First-principles data

| formula | space group | theory | remark | formation energy referenced to the R3 phases of KLiTa2O6 and KLiNb2O6 [meV per atom] |
|---|---|---|---|---|
| KLiTaNbO6 | R3 | DFT-r2SCAN | doubtful: the cell and its end members may not have kept one structure | 3.763 |